First-principles data

We ran PBEsol on rhombohedral Mg$_{2}$Zn$_{3}$STe$_{4}$ (space group R3m, rhombohedral) and found that its θ$_{D}$ from the mean sound velocity is 226.4 K.
When Nb2Pt3 (space group Immm) is calculated with PBEsol, the θ$_{D}$ from the mean sound velocity is 353.7 K.
When orthorhombic NiCuAl (space group Cmcm, orthorhombic) is calculated with PBEsol, the θ$_{D}$ from the mean sound velocity is 435.9 K.
We ran LDA on NaICl2 (space group C2/c) and found that its θ$_{D}$ from the mean sound velocity is 157.4 K.
When monoclinic CaNb$_{2}$O$_{6}$ (space group C2/m, monoclinic) is calculated with PBEsol, the θ$_{D}$ from the mean sound velocity is 469.2 K.
When rhombohedral Bi$_{6}$WO$_{12}$ (space group R$\bar{3}$, rhombohedral) is calculated with PBEsol, the θ$_{D}$ from the mean sound velocity is 250.4 K.
We ran PBEsol on trigonal Ba$_{3}$CaFe$_{2}$O$_{9}$ (space group P$\bar{3}$m1, trigonal) (remark: not the ground state) and found that its θ$_{D}$ from the mean sound velocity is 491.7 K.
We ran HISS on tetragonal CaMgAu$_{2}$ (space group P4/mmm, tetragonal) and found that its θ$_{D}$ from the mean sound velocity is 202.8 K.